First-principles data

At the scalar-relativistic r2SCAN level, an isolated neutral Rh–Lu atom pair (classical trajectories on the repulsive branch of the lowest potential curve found, at the stated c.m. energy) (remark: not checked against measurements) shows a momentum-transfer cross section (at 100 eV) of 4.63 Å², a momentum-transfer cross section (at 300 eV) of 3.15 Å², a momentum-transfer cross section (at 1000 eV) of 1.89 Å² and a momentum-transfer cross section (at 3000 eV) of 1.07 Å². According to DD-r2SCAN, a Ni substitutional in cubic carbon (C) (Fd-3m, No. 227) (most stable geometry for each charge state) has a relaxation volume (charge +1, Fermi level at the valence band top) of 7.6 Å³, a relaxation volume (charge +1, Fermi level at the conduction band bottom) of 8.5 Å³, a slope of the formation energy with tensile biaxial strain in the (001) plane (charge +1, Fermi level at the valence band top, minimum over orientations) of -460 meV/%, a slope of the formation energy with tensile biaxial strain in the (001) plane (charge +1, Fermi level at the valence band top, maximum over orientations) of -367 meV/%, a slope of the formation energy with tensile strain under uniaxial stress along [110] (charge +1, Fermi level at the valence band top, minimum over orientations) of -307 meV/% and a slope of the formation energy with tensile strain under uniaxial stress along [110] (charge +1, Fermi level at the valence band top, maximum over orientations) of -149 meV/%.